First-principles data

| Compound | Symmetry | Method | Average Au-site bond length (12 nearest neighbors) [Å] |
|---|---|---|---|
| Fe3Mn2Pt4Au3 | No. 10 | PBEsol | 2.735 |